- ordered Hf0.5Zr0.5O2 (P-1, no. 2), tungsten atom occupying a hafnium lattice site, ordered phase of the alloy: HSE06 distance from the W atom to its nearest neighbour, O (charge -1) 2.04 Å, displacement of the W atom from the lattice site (charge -1) 0.11 Å, distance from the W atom to its nearest neighbour, O (charge -2) 2.11 Å, displacement of the W atom from the lattice site (charge -2) 0.18 Å